Formula, System, Theory, Remark, Result
Ru(Me-amd)2(CO)2 adsorbed on Ru(0001) precovered with 7.5 O per nm², "1.59 nm² cell, Me-amd: N,N'-dimethylacetamidinate", rev-vdW-DF2, -, nearest-neighbor distance from adsorbate Ru to surface Ru 2.76 angstrom; shortest N–Ru bond length between adsorbate and surface 2.13 angstrom; shortest H–Ru bond length between adsorbate and surface 1.95 angstrom; shortest C–Ru bond length between adsorbate and surface 2.12 angstrom; longest C-N bond length in the adsorbate 1.49 angstrom; length of the longest C-C bond within the adsorbed species 1.51 angstrom
Ru(CO)4 adsorbed on Al-terminated RuAl(100) precovered with 22.3 Ru per nm², 1.07 nm² cell, rev-vdW-DF2, the program warned about an electronic state; the layer rearranges into a lower form than its reference; it may split as it lands; the layer has a lower arrangement that the search missed; the layer is metastable, nearest-neighbor distance from adsorbate Ru to surface Ru 2.70 angstrom; shortest C–Ru bond length between adsorbate and surface 2.00 angstrom; shortest O–Ru bond length between adsorbate and surface 2.17 angstrom; longest Ru-C bond length in the adsorbate 2.03 angstrom; longest C-O bond length in the adsorbate 1.29 angstrom